Computed values

| Crystal | Symmetry | Case | Theory | Remark | Result |
|---|---|---|---|---|---|
| intermetallic MnIr3 | Pm-3m, no. 221 | - | DFT (LDA) | - | electronic density of states near the Fermi level (within about 0.2 eV) 0.919 states/eV per atom; average Fermi velocity 4.618 10⁵ m/s; spin polarization near E_F 17.38 %; maximum spin magnetic moment on a single atom 1.857 μB |
| KNaZn2P2 (potassium sodium zinc phosphide) | P4mm, no. 99 | - | DFT-HSE06 | - | minimum optical phonon frequency ω_min at the Γ point (imaginary modes negative) 107.5 1/cm |
| SrYAl4 | F-43m | +1% biaxial strain in the (110) plane | r2SCAN+SOC | - | electronic density of states near the Fermi level (within about 0.2 eV) 0.541 states/eV per atom; strain-induced change in total energy 1.950 meV atom⁻¹; average in-plane normal stress (+ tensile, − compressive) 1.402 GPa |
| InGaAl2O6 (indium gallium aluminum oxide) | R-3, no. 148 | under uniaxial strain of +1% in the [0001] direction | DFT-PBEsol | without LO-TO splitting | maximum zone-center phonon frequency (no LO-TO splitting) 680 1/cm |
| CdIn2SiN4 | I-42m | - | DFT-HSE06 | - | computed E_g (direct) 2.009 eV |
| ordered BeSe0.4Te0.6 | I-4m2, no. 119 | - | PET-OMat-S (machine-learned potential) | - | K_0 61 GPa |
| Na2CaSnSTe3 | Cm, no. 8 | - | DFT-HSE06 | - | computed E_g (direct) 2.002 eV |
| La2GaAl2Ge (lanthanum gallium aluminum germanide) | P-6m2, no. 187 | - | DFT-r2SCAN | - | ρ_0 × λ (∥ c) 26.05 10⁻¹⁶ Ω m² |
| Nb2CuCS2 | P3m1, no. 156 | at a pressure of 10 GPa | DFT-r2SCAN | - | minimum optical phonon frequency ω_min at the Γ point (imaginary modes negative) 101.3 1/cm |
| HfTeF2 | R3m, no. 160 | - | PBEsol+D3(BJ)+SOC | - | m_e* 1.05 m₀ |
| intermetallic PtAuAgIn | P4_2/mmc, no. 131 | - | DFT-PBEsol | - | minimum optical phonon frequency ω_min at the Γ point (imaginary modes negative) 61.47 1/cm; phonon-induced electrical resistivity parallel to the basal plane at room temperature 9.629 micro-ohm cm; c-axis resistivity due to electron-phonon scattering at room temperature 8.486 micro-ohm cm; electron-phonon coupling parameter 0.335; electronic mean free path at room temperature 11.01 nm |
| Mg4InGaBi2N8 | Pm | - | DFT-r2SCAN | doubtful | ⟨ε_∞⟩ 6.927; direction-averaged n(0) 2.632 |